Simulation summary

At the r2SCAN level, KYP4O12 [C2/c] (at 600 K) shows a frequency ω at which the normalized cumulative κL of 100 nm grains reaches 50% of 80 cm⁻¹ and a frequency ω at which the normalized cumulative κL of 100 nm grains reaches 90% of 793 cm⁻¹.
According to r2SCAN+rVV10, BaMgBiF [P4/nmm, #129] (temp. 300 K) has a frequency ω at which the normalized cumulative κL of 100 nm grains reaches 50% of 52 cm⁻¹ and a frequency ω at which the normalized cumulative κL of 100 nm grains reaches 90% of 192 cm⁻¹.
At the r2SCAN level, K2AuPO4 [P21/m, #11] (temp. 300 K) shows a frequency ω at which the normalized cumulative κL of 100 nm grains reaches 50% of 34 cm⁻¹ and a frequency ω at which the normalized cumulative κL of 100 nm grains reaches 90% of 153 cm⁻¹.
According to r2SCAN+U, monoclinic double perovskite Lu2NiMnO6 (temp. 300 K) has a frequency ω at which the normalized cumulative κL of 100 nm grains reaches 50% of 73 cm⁻¹ and a frequency ω at which the normalized cumulative κL of 100 nm grains reaches 90% of 262 cm⁻¹.
According to r2SCAN, BaZrWO6 [P-31c, #163] (temp. 600 K) has a frequency ω at which the normalized cumulative κL of 100 nm grains reaches 50% of 49 cm⁻¹ and a frequency ω at which the normalized cumulative κL of 100 nm grains reaches 90% of 260 cm⁻¹.
According to r2SCAN, Sr2AgPtO6 [P21/c] (at 300 K) has a frequency ω at which the normalized cumulative κL of 100 nm grains reaches 50% of 59 cm⁻¹ and a frequency ω at which the normalized cumulative κL of 100 nm grains reaches 90% of 167 cm⁻¹.
According to r2SCAN, SrGe2P2 [P42mc, #105] (temp. 300 K) has a frequency ω at which the normalized cumulative κL of 100 nm grains reaches 50% of 43 cm⁻¹ and a frequency ω at which the normalized cumulative κL of 100 nm grains reaches 90% of 141 cm⁻¹.
According to r2SCAN+rVV10, PrTeCl [P4/nmm, #129] (temp. 600 K) has a frequency ω at which the normalized cumulative κL of 100 nm grains reaches 50% of 74 cm⁻¹ and a frequency ω at which the normalized cumulative κL of 100 nm grains reaches 90% of 194 cm⁻¹.
At the r2SCAN+U level, Ba2MnO3F [P4/nmm, #129] (temp. 300 K) shows a frequency ω at which the normalized cumulative κL of 100 nm grains reaches 50% of 76 cm⁻¹ and a frequency ω at which the normalized cumulative κL of 100 nm grains reaches 90% of 274 cm⁻¹.
At the r2SCAN+U level, CaMg14NiO16 [Pmmm, #47] (temp. 600 K) shows a frequency ω at which the normalized cumulative κL of 100 nm grains reaches 50% of 136 cm⁻¹ and a frequency ω at which the normalized cumulative κL of 100 nm grains reaches 90% of 347 cm⁻¹.
According to r2SCAN+rVV10, ZnIn4P4S [R3m, #160] (temp. 300 K) has a frequency ω at which the normalized cumulative κL of 100 nm grains reaches 50% of 59 cm⁻¹ and a frequency ω at which the normalized cumulative κL of 100 nm grains reaches 90% of 112 cm⁻¹.
According to r2SCAN, Sc2GeO5 [C2/c, #15] (temp. 600 K) has a frequency ω at which the normalized cumulative κL of 100 nm grains reaches 50% of 81 cm⁻¹ and a frequency ω at which the normalized cumulative κL of 100 nm grains reaches 90% of 216 cm⁻¹.